Calculated properties

According to r2SCAN+U+rVV10, NiPt(NH3)4(C2O4)2·4H2O [I222] has a Vzz at the N nucleus of -2.25 ×10²¹ V/m², an asymmetry parameter η of the N EFG tensor of 0.23, an unsigned quadrupole coupling constant (QCC) of N of 1.11 MHz, a highest nuclear quadrupole resonance frequency of nitrogen of 0.896 MHz, a Vzz at the Ni nucleus of -1.59 ×10²¹ V/m² and an asymmetry parameter η of the Ni EFG tensor of 0.35.
At the r²SCAN level, Sc3Ni2In3 [P-62m] shows a Vzz at the Sc nucleus of 2.70 ×10²¹ V/m², an asymmetry parameter η of the Sc EFG tensor of 0.22, an unsigned quadrupole coupling constant (QCC) of Sc of 14.4 MHz, a highest nuclear quadrupole resonance frequency of scandium of 3.06 MHz, a Vzz at the Ni nucleus of 4.50 ×10²¹ V/m² and an asymmetry parameter η of the Ni EFG tensor of 0.00.